r2SCAN+rVV10 run on monoclinic La4RuN [C2/m, No. 12] finished: Ru magnetic moment = 0.07 μ_B
r2SCAN+U+rVV10 run on trigonal Ni3Si2O5(OH)4 [P31m, No. 157] finished: Ni magnetic moment = 1.71 μ_B